- HfO₂:La (Pca2₁, 6.25% cation-site substitution, 1.56% of O sites vacant for charge balance), (111) film, +2% biaxial strain, Hf₃₀La₂O₆₃ SQS cell, homogeneous polarization switching with polar and spacer layers interchanged: r²SCAN+rVV10 (remark: not checked against measurements) energy of the reversed state relative to the start, with the dopants left in place 15.6 meV per formula unit, spontaneous polarization (half the charge switched along c) 39.5 μC/cm², spontaneous polarization (normal to the film) 22.4 μC/cm²
- polar orthorhombic HfO₂ (space group 29) with a cation-site Sn fraction of 6.25%, (001) film, +2% biaxial strain, Hf₃₀Sn₂O₆₄ SQS cell, homogeneous polarization switching with polar and spacer layers interchanged: r²SCAN+rVV10 (remark: not checked against measurements) energy of the reversed state relative to the start, with the dopants left in place 0.0 meV per formula unit, spontaneous polarization (half the charge switched along c) 43.1 μC/cm²
- polar orthorhombic (Pca21) Hf0.75Zr0.25O2 with Sc on 6.25% of the cation sites and compensating vacancies on 1.56% of the O sites, stress-free, one quasi-random Hf23Zr7Sc2O63 cell, uniform polarization reversal with the polar and spacer layers swapping roles: DFT (PBEsol) (remark: not checked against measurements) energy of the reversed state relative to the start, with the dopants left in place 13.9 meV per formula unit, spontaneous polarization (half the charge switched along c) 50.6 μC/cm²
- ZrO₂:(La,Nb) in the polar Pca2₁ phase, on 6.25% and 6.25% of cation sites respectively, (001)-oriented film at +2% epitaxial strain, biaxial, one Zr₂₈La₂Nb₂O₆₄ special quasirandom structure, uniform switching through the t-phase: DFT (r2SCAN) (remark: not checked against measurements; the tetragonal structure is no minimum here, so the path may pass by others) energy of the reversed state relative to the start, with the dopants left in place -6.1 meV per formula unit, spontaneous polarization (half the charge switched along c) 36.8 μC/cm²
- polar orthorhombic (Pca21) HfO2 with Mg on 6.25% of the cation sites and compensating vacancies on 3.12% of the O sites, (111) film at 0% biaxial strain, one quasi-random Hf30Mg2O62 cell, uniform polarization reversal with the polar and spacer layers swapping roles: DFT (PBEsol) (remark: not checked against measurements) energy of the reversed state relative to the start, with the dopants left in place 37.4 meV per formula unit, spontaneous polarization (half the charge switched along c) 46.6 μC/cm²
- Hf₀.₅Zr₀.₅O₂:(La,Mo) in the polar Pca2₁ phase, on 12.5% and 6.25% of cation sites respectively, stress-free, single Hf₁₃Zr₁₃La₄Mo₂O₆₄ special quasirandom structure, collective polarization reversal through the nonpolar tetragonal intermediate: DFT (LDA) (remark: not checked against measurements) energy of the reversed state relative to the start, with the dopants left in place 1.6 meV per formula unit, spontaneous polarization (half the charge switched along c) 44.6 μC/cm²
- polar orthorhombic (Pca21) HfO2 with Y on 6.25% of the cation sites and Nb on 6.25% of the cation sites, (001) film at +2% biaxial strain, one quasi-random Hf28Y2Nb2O64 cell, uniform polarization reversal through the tetragonal structure: DFT (LDA) (remark: not checked against measurements; the tetragonal structure is no minimum here, so the path may pass by others) energy of the reversed state relative to the start, with the dopants left in place -2.8 meV per formula unit, spontaneous polarization (half the charge switched along c) 50.1 μC/cm²
- HfO₂ (polar orthorhombic, No. 29) doped with Gd on 12.5% of cation sites and F on 6.25% of anion sites, zero external stress, one special quasi-random Hf₂₈Gd₄O₆₀F₄ cell, domain-wall-free switching with interchange of the spacer and polar layers: DFT (r2SCAN) (remark: not checked against measurements) energy of the reversed state relative to the start, with the dopants left in place 69.8 meV per formula unit, spontaneous polarization (half the charge switched along c) 46.9 μC/cm²